First-principles data

Al replacing Mg in MgIn7 [Fm-3m] (substituted fraction x = 1/4) was studied in HSE (remark: doubtful), where its density of electronic states g(E) within roughly 0.4 eV on either side of the Fermi level equals 0.490 states/eV per atom.

Within r²SCAN, N replacing O (next to 4 La) in La2Ir2O7 [Fd-3m] (substituted fraction x = 1/28) is found to have a density of electronic states g(E) within roughly 0.4 eV on either side of the Fermi level of 0.408 states/eV per atom.

Within r²SCAN, Fe replacing Ru (site 2 of 2) in Mg3RuO6 [R-3] (substituted fraction x = 1/4) is found to have a density of electronic states g(E) within roughly 0.4 eV on either side of the Fermi level of 0.284 states/eV per atom, a spin polarisation near the Fermi level of 79.29 %, a net spin magnetization integrated over the cell of 8 Bohr magnetons and a largest local spin magnetic moment μ_spin of 2.600 Bohr magnetons.

Within HSE, Sc substituting for Hf in HfRuGa5 [P4/mmm] (1 in 4) is found to have a density of electronic states g(E) within roughly 0.4 eV on either side of the Fermi level of 0.271 states/eV per atom.

Zr substituting for Am in RbAmCO5 [P63/mmc] (16.7% Zr) was studied in HSE (remark: doubtful), where its density of electronic states g(E) within roughly 0.4 eV on either side of the Fermi level equals 0.015 states/eV per atom.

Within r²SCAN, Mo replacing Pt in Cu3Au-type PtCu3 (substituted fraction x = 1/8) is found to have a density of electronic states g(E) within roughly 0.4 eV on either side of the Fermi level of 0.500 states/eV per atom.

Within OFR2, Sb replacing Si in LaCu6Si2 [P4/mmm] (25% Sb-doped) is found to have a density of electronic states g(E) within roughly 0.4 eV on either side of the Fermi level of 0.365 states/eV per atom.

Within r2SCAN+D3(BJ), Bi3Te4 [C2/m] is found to have a density of electronic states g(E) within roughly 0.4 eV on either side of the Fermi level of 0.426 states/eV per atom.

La3PdAl3Si2 [P31m] was studied in optB86b-vdW, where its density of electronic states g(E) within roughly 0.4 eV on either side of the Fermi level equals 0.498 states/eV per atom.

Within HSEsol, Pb substituting for Ga in URhGa [P-62m] (16.7% Pb) is found to have a density of electronic states g(E) within roughly 0.4 eV on either side of the Fermi level of 0.480 states/eV per atom, a spin polarisation near the Fermi level of -1.89 %, a net spin magnetization integrated over the cell of 13.81 Bohr magnetons and a largest local spin magnetic moment μ_spin of 1.967 Bohr magnetons.

A neutral vacant Mg site (next to 4 Mg and 12 Zn) in Mg3AgZn8 [P3m1] (36-site supercell) was studied in GGA-PBEsol, where its density of electronic states g(E) within roughly 0.4 eV on either side of the Fermi level equals 0.251 states/eV per atom.

Within vdW-DF3-opt2, Ca8Y [I4/mmm] is found to have a density of electronic states g(E) within roughly 0.4 eV on either side of the Fermi level of 1.450 states/eV per atom.

Ba2Ag4Ga3Al [C222] was studied in AM05, where its density of electronic states g(E) within roughly 0.4 eV on either side of the Fermi level equals 0.589 states/eV per atom.

Within HSE12+SOC, a neutral N interstitial defect in LaAl2Si2 [P-3m1] (45-site supercell) is found to have a density of electronic states g(E) within roughly 0.4 eV on either side of the Fermi level of 0.250 states/eV per atom.

Within HSE, ScAlGeSe [I-4m2] is found to have a density of electronic states g(E) within roughly 0.4 eV on either side of the Fermi level of 0.235 states/eV per atom.

Sb replacing Ga in V2GaC [P6_3/mmc] (substituted fraction x = 1/8) was studied in HSEsol, where its density of electronic states g(E) within roughly 0.4 eV on either side of the Fermi level equals 0.418 states/eV per atom.

P replacing B in aluminum diboride (AlB2) [P6/mmm] (substituted fraction x = 1/48) was studied in GGA-PBEsol, where its density of electronic states g(E) within roughly 0.4 eV on either side of the Fermi level equals 0.134 states/eV per atom.

Within HSE12s, Ge4Si5C3 [P3m1] is found to have a density of electronic states g(E) within roughly 0.4 eV on either side of the Fermi level of 0.118 states/eV per atom.

Within HSE, Ga5N3P2 [R3m] is found to have a density of electronic states g(E) within roughly 0.4 eV on either side of the Fermi level of 0.032 states/eV per atom.

Neutral P on the As site in InB3P2As2 [Amm2] (72-site supercell) was studied in LDA, where its density of electronic states g(E) within roughly 0.4 eV on either side of the Fermi level equals 0.056 states/eV per atom.

Within r2SCAN+D3(BJ)-ATM, a neutral P vacancy in Sr2Pd5P2 [P4/mmm] (36-atom cell) is found to have a density of electronic states g(E) within roughly 0.4 eV on either side of the Fermi level of 0.342 states/eV per atom.

Within HISS, a neutral Fr vacancy in FrGaP [Immm] (30-atom cell) is found to have a density of electronic states g(E) within roughly 0.4 eV on either side of the Fermi level of 0.154 states/eV per atom.

Ca2PtAl3 [R-3m] was studied in optB88-vdW, where its density of electronic states g(E) within roughly 0.4 eV on either side of the Fermi level equals 0.471 states/eV per atom.

Within revTPSS, neutral Pt on the Pd site in PtPdSi [P4/nmm] (24-site supercell) is found to have a density of electronic states g(E) within roughly 0.4 eV on either side of the Fermi level of 0.212 states/eV per atom.